cubic niobium (Nb) (space group Im-3m), (311) surface, 4.0 Å slab by PBEsol => mean nearest-neighbour (NN) spacing 2.521 Å, slab thickness between the outermost nuclei 2.719 Å, minimum distance between any two atoms 2.429 Å
orthorhombic ordered Hf0.2Ti0.8N(001) surface (space group Immm), 7.6 Å slab by PBE => mean nearest-neighbour (NN) spacing 2.033 Å, slab thickness between the outermost nuclei 6.067 Å, minimum distance between any two atoms 1.996 Å
NaCl-type hafnium carbide(001) surface, 11.5 Å slab by PBEsol => mean nearest-neighbour (NN) spacing 2.265 Å, slab thickness between the outermost nuclei 9.268 Å, minimum distance between any two atoms 2.215 Å
ZnBi2Te4 (space group R-3m), sheet, 2 layers by rev-vdW-DF2 => mean nearest-neighbour (NN) spacing 2.997 Å, z_max − z_min of the atomic positions 24.31 Å, mean interlayer spacing ⟨d⟩ 13.52 Å